{"formula": "N on O's site in amorphous In-Ga oxide (In:Ga = 1:5)", "case": "mean over sites", "xc": "HSE06 (relaxed in HSE06)", "remark": "a learned potential made the glass; not checked against measurements, and a related check on crystals missed; the sites that gave a value needn't be typical", "V_O filling energy per ½N₂ (charge +2 vacant, -1 occupied, ε_F at the CBM, negative if energy is released) [eV]": -1.45}